Calculated properties

| crystal | space group | theory | average volume per atom [Å³ per atom] |
|---|---|---|---|
| Ti5VGa2 | Pm, no. 6 | PBEsol | 15.2 |